Simulation summary

According to scalar-relativistic LDA, the He–Si pair (neutral atoms, isolated) (lowest electronic state found, head-on collision, by centre-of-mass energy) (remark: not checked against measurements) has a distance of closest approach (at 1000 eV) of 0.1647 Å and a distance of closest approach (at 3000 eV) of 0.0822 Å.